Simulation summary

| compound | symmetry | case | functional | quadrupole coupling eQVzz/h of ⁷³Ge [MHz] | net spin on the atom (in its Voronoi cell) [electrons] |
|---|---|---|---|---|---|
| rutile GeO2 | P42/mnm, #136 | Si_Ge–V_Ge center, charge -3, spin 1/2, about C1 symmetry, nucleus: Ge with 6 O at 1.85 to 1.96 Å, 3.66 Å from the atom with the most spin | PBEsol on HSE06 geometries | -22.4 | -0.001 |